Computed values

| Formula | Space group | Method | Result | experiment |
|---|---|---|---|---|
| Sc2(CO3)3 | I2_13 | r²SCAN shifted to the HSE06 gap | long-wavelength refractive index 1.71; high-frequency dielectric constant ε_∞ 2.91; refractive index at a wavelength of 589 nm 1.73; V-number 42; direct absorption onset at α = 1 μm⁻¹ 6.59 eV; calculated energy difference ΔE (absorption onset minus band gap) 0.01 eV | - |
| kappa-AlF3 | - | r²SCAN shifted to the HSE06 gap | long-wavelength refractive index 1.34; high-frequency dielectric constant ε_∞ 1.79; refractive index at a wavelength of 589 nm 1.34; optical anisotropy Δn in the long-wavelength limit 0.000; birefringence at 589 nm 0.000; V-number 150 | AlF3 (R-3c): refractive index 1.385 |
| K2AgAsCl6 | R-3 | r²SCAN+rVV10 shifted to the HSE06 gap | long-wavelength refractive index 2.10; high-frequency dielectric constant ε_∞ 4.41; refractive index at a wavelength of 589 nm 2.24; optical anisotropy Δn in the long-wavelength limit 0.011; birefringence at 589 nm 0.000; direct absorption onset at α = 1 μm⁻¹ 3.38 eV | - |
| MgMnScS4 | C2/c | r²SCAN shifted to the HSE06 gap | long-wavelength refractive index 2.76; high-frequency dielectric constant ε_∞ 7.59; refractive index at a wavelength of 589 nm 2.45; optical anisotropy Δn in the long-wavelength limit 0.195; birefringence at 589 nm 0.690; direct absorption onset at α = 1 μm⁻¹ 1.32 eV | - |
| Li3CrNp2Se6 | C2/m | r²SCAN shifted to the HSE06 gap | long-wavelength refractive index 2.91; high-frequency dielectric constant ε_∞ 8.47; refractive index at a wavelength of 589 nm 2.29; optical anisotropy Δn in the long-wavelength limit 0.636; birefringence at 589 nm 0.705; direct absorption onset at α = 1 μm⁻¹ 1.20 eV | - |
| OsO2F3 | Pc | r²SCAN+rVV10 shifted to the HSE06 gap | long-wavelength refractive index 2.04; high-frequency dielectric constant ε_∞ 4.18; refractive index at a wavelength of 589 nm 2.25; optical anisotropy Δn in the long-wavelength limit 0.224; birefringence at 589 nm 0.161; direct absorption onset at α = 1 μm⁻¹ 2.35 eV | - |
| RaMoO4 | I4_1/a | r²SCAN shifted to the HSE06 gap | long-wavelength refractive index 1.92; high-frequency dielectric constant ε_∞ 3.68; refractive index at a wavelength of 589 nm 1.96; optical anisotropy Δn in the long-wavelength limit 0.027; birefringence at 589 nm 0.029; V-number 34 | - |
| Ag5AsSe4 | P1 | r²SCAN+rVV10 shifted to the HSE06 gap | long-wavelength refractive index 3.14; high-frequency dielectric constant ε_∞ 9.85; refractive index at a wavelength of 589 nm 4.04; optical anisotropy Δn in the long-wavelength limit 0.223; birefringence at 589 nm 0.483; direct absorption onset at α = 1 μm⁻¹ 1.97 eV | - |
| TlBa2RuO6 | C2/m | r²SCAN shifted to the HSE06 gap | long-wavelength refractive index 2.49; high-frequency dielectric constant ε_∞ 6.20; refractive index at a wavelength of 589 nm 2.77; optical anisotropy Δn in the long-wavelength limit 0.016; birefringence at 589 nm 0.031; direct absorption onset at α = 1 μm⁻¹ 1.99 eV | - |
| C10H12N2 | P2_1/c | r²SCAN+rVV10 shifted to the HSE06 gap | long-wavelength refractive index 1.75; high-frequency dielectric constant ε_∞ 3.08; refractive index at a wavelength of 589 nm 1.79; optical anisotropy Δn in the long-wavelength limit 0.179; birefringence at 589 nm 0.199; V-number 31 | - |
| ordered Cs0.5Rb1.5S | P-4m2 | r²SCAN+rVV10 shifted to the HSE06 gap | long-wavelength refractive index 1.80; high-frequency dielectric constant ε_∞ 3.26; refractive index at a wavelength of 589 nm 1.88; optical anisotropy Δn in the long-wavelength limit 0.001; birefringence at 589 nm 0.002; V-number 13 | - |
| SrMg2MnH8 | P-3m1 | r²SCAN shifted to the HSE06 gap | long-wavelength refractive index 1.97; high-frequency dielectric constant ε_∞ 3.89; refractive index at a wavelength of 589 nm 2.05; optical anisotropy Δn in the long-wavelength limit 0.051; birefringence at 589 nm 0.084; direct absorption onset at α = 1 μm⁻¹ 2.95 eV | - |
| AgMg2AlTe4 | I-42m | r²SCAN+rVV10 shifted to the HSE06 gap | long-wavelength refractive index 2.47; high-frequency dielectric constant ε_∞ 6.10; refractive index at a wavelength of 589 nm 2.67; optical anisotropy Δn in the long-wavelength limit 0.035; birefringence at 589 nm 0.047; direct absorption onset at α = 1 μm⁻¹ 2.79 eV | - |
| RbZnInAs2 | C2/m | r²SCAN+rVV10 shifted to the HSE06 gap | long-wavelength refractive index 3.01; high-frequency dielectric constant ε_∞ 9.05; refractive index at a wavelength of 589 nm 3.49; optical anisotropy Δn in the long-wavelength limit 0.318; birefringence at 589 nm 0.699; direct absorption onset at α = 1 μm⁻¹ 1.21 eV | - |
| Ba2SrCo2O6 | R-3m | r²SCAN+U shifted to the HSE06 gap | long-wavelength refractive index 1.91; high-frequency dielectric constant ε_∞ 3.66; refractive index at a wavelength of 589 nm 1.97; optical anisotropy Δn in the long-wavelength limit 0.204; birefringence at 589 nm 0.249; V-number 20 | - |
| Na2BeTiS4 | I-4 | r²SCAN shifted to the HSE06 gap | long-wavelength refractive index 2.19; high-frequency dielectric constant ε_∞ 4.79; refractive index at a wavelength of 589 nm 2.33; optical anisotropy Δn in the long-wavelength limit 0.039; birefringence at 589 nm 0.050; V-number 10 | - |